TM predicts that MgLa2Ni4Sb3 [P-4m2] has a DOS near E_F (about ±0.4 eV) of 0.587 states/eV per atom.
DFT-PBEsol predicts that Y8ON3 [C222] has a DOS near E_F (about ±0.4 eV) of 0.822 states/eV per atom and an excess enthalpy over a mechanical mixture of I41/amd Y2O and I41/amd Y2N of -11.42 meV per atom.